{"formula": "Si(100)-(2×1) surface with all dimers doubly occupied by Br (one per dimer atom)", "case": "one impact of a neutral 75 eV Ar atom, incident along the normal, aimed at a point 0.1 Å from the highest Si atom, on a line that passes 0.77 Å from Br 2.1 Å above the top and 0.10 Å from Si at the top, slab at 0 K, depths below the host's highest atom, negative above it", "xc": "r2SCAN molecular dynamics", "remark": "the total energy wasn't well conserved; one trajectory, not a mean", "kinetic energy of the substrate at t = 0.7 fs [eV]": 0.00, "kinetic energy of the substrate at t = 4.1 fs [eV]": 0.00, "kinetic energy of the substrate at t = 7.5 fs [eV]": 0.00, "kinetic energy of the substrate at t = 11 fs [eV]": 0.05, "kinetic energy of the substrate at t = 14.7 fs [eV]": 1.46, "kinetic energy of the substrate at t = 17.4 fs [eV]": 10.76}